First-principles data

An O atom (bonded to 2 In and 1 Zn; to 2 In and 2 Zn without the defect; 2.37 Å from the defect) at an O vacancy (charge 0; the missing O was bonded to 1 In, 1 Ga and 2 Zn; nearest metals Zn at 1.7 Å, In at 1.7 Å, Ga at 2.0 Å, Zn at 2.4 Å and Zn at 3.5 Å) in amorphous phase of In-Ga-Zn-O with 2:1:3 cation stoichiometry was studied in HSE06 on r2SCAN geometries (remark: such values missed their lab check; a learned potential made the glass; it may ionize in a larger cell; includes a lasting rearrangement of the glass), where its C_Q(¹⁷O) equals 2.59 MHz.

the splitting of adsorbed H<sub>2</sub> into 2 hydrogen adatoms on the (0001) surface of ruthenium precovered with 1.3 ethylcyclopentadienyl ligands per square nanometer (surface cell area 1.59 nm²) was studied in harmonic transition-state theory on optB88-vdW//rev-vdW-DF2 (remark: the same calculation in rev-vdW-DF2 missed its lab check on clean surfaces' barriers; an adsorbed state may be short-lived), where its log10(k<sub>f</sub>/s⁻¹) at 200 °C equals 13.0, its log10(k<sub>f</sub>/s⁻¹) at 300 °C equals 13.1 and its log10(k<sub>f</sub>/s⁻¹) at 400 °C equals 13.1.

the reaction cyclo[CH2CH2CHCHCH2CHCHCH]* + O* → cyclo[CH2CHCHCHCH2CHCHCH]* + OH* on Rh(111) was studied in rev-vdW-DF2 (remark: not checked against measurements), where its surface reaction energy ΔE, each adsorbate in its own cell equals -0.14 eV.

The reaction HCl(g) → HCl(surface, split or whole) on initially clean monoclinic ZrO<sub>2</sub>(-111) with 1.5 HCl per nm² adsorbed (1.33 nm² surface cell) was studied in RPBE//r2SCAN+rVV10 (remark: not checked against measurements), where its mean ΔE<sub>rxn</sub> from zero up to this coverage equals -1.16 eV and its average reaction energy from 0.8 per nm² to this coverage equals -1.15 eV.